Calculated properties

In the lab, ScAl3 (Pm-3m) shows a Poisson's ratio of 0.22 (L1_2, 298 K).
Task: estimate the GGA-PBEsol result for L12 ScAl3 [Pm-3m].
Answer: Poisson's ratio (Hill average) 0.183, longitudinal speed of sound in a polycrystal 7.816 km/s, transverse speed of sound in a polycrystal 4.867 km/s and elastic Debye temperature 623.0 K